DFT results

## zincospiroffite (Zn$_2$Te$_3$O$_8$)
HSE06 hybrid DFT results
computed E$_g$^dir: 4.74 eV